First-principles data

| Crystal | Symmetry | Method | Calculated energy gap [eV] |
|---|---|---|---|
| ordered WS0.5Se1.5 | P3m1 | HSE06+D3(BJ) | 1.4 |
| YNb2Al4 | I4/mmm | optB88-vdW | 0.0 |